crystal  symmetry  system  theory  remark  result
Fe₁₁Co  P-6m2  -  AM05  -  DOS near E_F (about ±0.4 eV) 1.343 states/eV per atom
CoPt₅  -  (110) thin film, about 8 Å thick ({100} on the underlying cubic axes), with Fe for the outermost Co  DFT (r2SCAN)  -  work function φ 5.43 eV
Sn3TeSe8  R-3m  -  DFT (r2SCAN)  doubtful: it includes the strain energy of another functional's geometry  formation energy from the elements -0.30 eV per atom
TiMo₃Se₂Te₆  P3m1  S replacing Te (site 1 of 6), 1 in 18  hybrid DFT (HSE06)  doubtful: it includes the strain energy of another functional's geometry  ΔE_sub -0.78 eV
InTaO4  C2/m  (001) surface, 19.9 Å film  N12  doubtful: it includes the strain energy of another functional's geometry  γ_surf 1.05 J/m2
V₄ZnC₂S  P-6m2  neutral C antisite on the S site, 32-atom cell  HISS  -  DOS near E_F (about ±0.4 eV) 0.361 states/eV per atom
AgCuNiSn(010) surface  Ama2  13.4 Å film  TASK  -  work function φ 4.12 eV
ZrIrRhIn  I-4m2  Cu replacing Ir, 1 in 8  hybrid DFT (HSE06)  -  ΔE_sub 1.68 eV
La₅Ru₂Au  Fmmm  -  hybrid DFT (HSE06)  -  DOS near E_F (about ±0.4 eV) 0.741 states/eV per atom
ZrV₃Mo₂N₆  P3m1  neutral Zr-site vacancy, 48-atom cell  DFT (r2SCAN)  -  mean outward relaxation of the nearest neighbours around the defect 0.000 Å; maximum displacement of a host atom from its unrelaxed position 0.179 Å
Ca₂Al₂O₅  Ima2  -  N12  -  m_e* 0.50 m₀
MgY₂Ag₅  I4/mmm  La replacing Y, 1 in 8  DFT (LDA)  -  DOS near E_F (about ±0.4 eV) 0.569 states/eV per atom